Computed values

Formula, Symmetry, System, Method, Remark, Result, observed
3R-MoSe2, "R3m, #160", "sheet, 1 layer", r2SCAN+D3(BJ), -, cleavage energy 0.44 J m⁻², -
Cr2AlB2, "Cmmm, #65", "Cd on the Al site (Cd_Al), under +1% of biaxial strain in the (100) plane (on the ordered crystal's own axes), 1 in 5", DFT (PBE), doubtful: it includes the strain energy of another functional's geometry, substitution energy 2.34 eV, -
RuAl, "R-3m, #166", "neutral Ru-on-Al antisite defect (Ru_Al), under +1% of biaxial strain in the (111) plane, 32-atom cell", DFT (PBEsol), -, average outward displacement of the defect's nearest neighbors -0.006 angstrom; maximum atomic displacement in the host lattice 0.021 angstrom, -
HfSeTe, P3m1, "sheet, 2 layers", rev-vdW-DF2, doubtful, work function 5.11 eV, -
GeSiO4, C2221, "(110) surface, 5.0 Å film", PW91, -, conduction band minimum below the vacuum level 3.75 eV, -
SiC, "I-4m2, #119", "B on the C site (B_C), under +0.5% of biaxial strain in the (001) plane, 12.5% B", DFT (PBE), doubtful, net μ_spin per cell 0.168 Bohr magnetons; largest on-site spin moment 0.015 Bohr magnetons, -
(10-10)-oriented Ba2TiNbS6 surface, "P-3m1, #164", 17.5 Å film, DFT (PBEsol), -, average nearest-neighbour interatomic distance 2.568 angstrom; film thickness (nucleus to nucleus) 15.69 angstrom; shortest interatomic distance 2.360 angstrom, -
(0001)-oriented hcp Zn surface, "P6_3/mmc, #194", 9.9 Å film, PBE+D3(BJ), -, work function 4.21 eV, "work function = 4.26 eV ((0001) face, photoelectric)"
(0 1 0)-oriented NbW2Mo surface, "Imm2, #44", 9.1 Å film, DFT (PBE), -, DOS near EF (about ±0.2 eV) 0.714 states/eV per atom, -
Ga2AlP3, Imm2, "S substituting for P (next to 1 Al and 3 Ga), 16.7% S", r2SCAN meta-GGA, -, cell length a 3.888 angstrom; lattice parameter b 11.49 angstrom; unit-cell parameter c 5.479 angstrom; mean distance between the dopant and its 4 nearest neighbours 2.438 angstrom; atomic volume change ΔΩ/Ω0 0.340 %, -
HfZr2SiO8, "I-4, #82", "Al on the Si site (Al_Si), 1 in 4", DFT (PBEsol), -, substitution energy 2.06 eV, -
SnMgO2, "P2_1/m, #11", "Sb on the Sn site (Sb_Sn), 1 in 8", PBE+D3, "doubtful: the moment doesn't fit the electron count, so bands are partly filled on this k-mesh", net μ_spin per cell 0.555 Bohr magnetons; largest on-site spin moment 0.036 Bohr magnetons, -
CrMoCN, "P-6m2, #187", -, DFT (PBE), -, DOS near EF (about ±0.2 eV) 0.369 states/eV per atom, -
AgCuF4, "P2_1/c, #14", "sheet, 1 layer", PBE+D3, doubtful: the gap is so narrow that the bands may be crossed or inverted, calculated lowest direct bandgap 0.230 eV, -
Sn2GeSe6, P-31m, -, PBE+D3(BJ), -, bulk modulus B0 35 GPa, -
LaScNb2O8, "C2, #5", -, DFT-LDA, -, bulk modulus B0 167 GPa, -